DFT results

Calculations on cubic LiHoIn2 (space group Fm-3m) with r2SCAN yield a volume of 23.2 Å^3/atom.
With HSE06, we obtain for triclinic Na3LuTiO5 (space group P1) an ε_inf of 3.43, a min. optical phonon freq. (Γ point) of 90 1/cm and a highest zone-centre vibrational frequency including the LO shift of 684 1/cm.
Calculations on orthorhombic Sr2ScIn3O8 (space group Pmn2_1) with r2SCAN yield a m_e* of 0.36 m_0.
Calculations on Chevrel phase LuMo6S8 with r2SCAN, from the optical spectrum yield a free-carrier plasma energy of 1.50 eV.
With r2SCAN, we obtain for rankinite (Ca3Si2O7) an ε_inf of 2.80, a lowest optic-mode frequency ω_opt,min of 61 1/cm, a highest zone-centre vibrational frequency including the LO shift of 1057 1/cm and a dielectric factor 1/ε∞ − 1/ε0 in the Fröhlich coupling of 0.246.
When K2Hg6S7 (P-421m) is measured, the band gap is 1.51 eV. Calculations on tetragonal K2Hg6S7 (space group P-42_1m) with HSE06 yield a calculated band gap E_g of 1.51 eV.
Calculations on rhombohedral YI3 (space group R-3) with r2SCAN+rVV10 yield an exfoliation energy (E_exf) of 10.7 meV Å⁻².
Calculations on orthorhombic LiCdVO4 (space group Cmcm) (temperature: 300) with r2SCAN yield a largest principal value of the r2SCAN BTE lattice thermal conductivity tensor at 300 K of 6.28 W m⁻¹ K⁻¹, a lattice contribution to the thermal conductivity at 300 K (directional average, single isotope per element, r2SCAN + BTE) of 5.72 W m⁻¹ K⁻¹, a four-phonon scattering fraction for heat-carrying modes at 300 K from the Boltzmann transport equation with r2SCAN of 8 %, a thermal-conductivity-weighted median phonon mean free path at 300 K from r2SCAN BTE calculations of 34.9 nm, a r2SCAN-BTE κ_l ∥ a at 300 K of 6.28 W m⁻¹ K⁻¹ and a b-axis κ_l at T = 300 K obtained by solving the BTE with the r²SCAN functional of 4.56 W m⁻¹ K⁻¹.
Calculations on cubic Cs2HgTiCl6 (space group Fm-3m) with HSE06 yield a calculated band gap E_g of 1.29 eV.
Calculations on CaPa2N4 (space group P2/m) with HSE06 yield a calculated E_g^dir of 3.01 eV and a calculated E_g (with SOC) of 2.28 eV.
When CdIn2Te4 (I-4) is measured, the smallest direct gap is 1.25 eV. Calculations on defect chalcopyrite CdIn2Te4 (space group I-4) (start: r²SCAN) with G0W0 from r2SCAN yield a lowest direct QP gap from one-shot GW starting from r2SCAN of 1.87 eV and a difference between the direct and fundamental band gaps (G0W0 from r2SCAN) of 0.00 eV.
Calculations on beta-Ag3VO4 with r2SCAN+rVV10 yield a formation energy from the elements of -1.23 eV atom⁻¹.